## LiNbO3-type ZnGeO3 (R3c)
HSE06+BSE results
refractive index at 589 nm with excitons: 2.074

## Rb5KO2Te (P4/mmm)
DFT-PBEsol results
remark: doubtful: the gap is so narrow that the bands may be inverted
hole mass (harmonic mean over directions): 1.153 m_e

## SrCaI3Br (C2/m)
r²SCAN+D3(BJ) results
volume: 42 Å³/atom

## Ga4NP3 (R3m)
DFT-HSE06 results
volume: 18 Å³/atom